{"formula": "Cd₃Hg₃Se₂Te₄", "sg": "C222, #21", "xc": "hybrid DFT (HSE06)", "remark": "doubtful: it includes the strain energy of another functional's geometry", "E_mix (ref. Hg₃SeTe₂ and Cd₃SeTe₂, both I4̄m2) [meV/atom]": 4.470}